DFT results

Compound; Space group; Functional; Colour CIELAB (L*); Colour CIELAB (a*); Colour CIELAB (b*); Colour CIELAB (C*)
Ru4Ga3Sn; P4/mmm; DFT-r2SCAN; 70; -8; -5; 10
La3P2S; Immm; r²SCAN+rVV10; 59; -1; 0.00; 1
BaAg2InSn; Imm2; DFT-r2SCAN; 81; -7; 5; 9
YPd3B; P4mm; DFT-r2SCAN; 80; 3; -1; 3
Y3AgGa12; P4/mmm; DFT-r2SCAN; 88; -1; 1; 1
Hf3RhO; Cmcm; DFT-r2SCAN; 76; 1; 3; 3
Ca2Cu3Zn4; Fmmm; DFT-r2SCAN; 87; 0.00; 0.00; 0.00
BaAlGe3; Fmm2; DFT-r2SCAN; 78; 2; -4; 4
Zr5Ga6; Cmmm; DFT-r2SCAN; 73; 2; 2; 3
Ti2AuB2; Cmmm; DFT-r2SCAN; 75; -1; 2; 2
CaAgSi2; Pnma; DFT-r2SCAN; 70; 2; -1; 3
HgSn3SbAs; P2_1/m; r²SCAN+rVV10; 92; 0.00; 0.00; 0.00
MgNbRuIr; F-43m; DFT-r2SCAN; 78; 5; -5; 8
Ni2RhZn; I4/mmm; DFT-r2SCAN; 86; -2; 5; 6
YCuPH; P4/nmm; DFT-r2SCAN; 72; -1; 2; 2
LaNiPdSnSb; P4/nmm; DFT-r2SCAN; 73; 2; 7; 8
EuGdMg2; P4/mmm; DFT-r2SCAN; 74; 0.00; 1; 1
MgPd9In2; P4/mmm; DFT-r2SCAN; 84; -2; 3; 4
Sr2YZn6; P6/mmm; DFT-r2SCAN; 86; -3; 14; 14
ScVRu2; P4/mmm; DFT-r2SCAN; 85; -2; 3; 3
Rb3Li2ZnF9; P-3m1; DFT-r2SCAN; 27; 12; -42; 43
HgBiAs; P3m1; r²SCAN+rVV10; 87; 1; 1; 1
YCu2Zn5; Immm; DFT-r2SCAN; 86; 3; 12; 12
Mg4IrPt3; P4/mmm; DFT-r2SCAN; 86; -1; 6; 6